DFT results

According to rev-vdW-DF2, HfCl4 adsorbed on bare RuAl(110) (coverage 1.00 per nm², intact) (remark: at best metastable, as a reacted form is lower in r2SCAN+rVV10) has a shortest Hf(adsorbate)-Al(surface) bond length of 2.58 Å.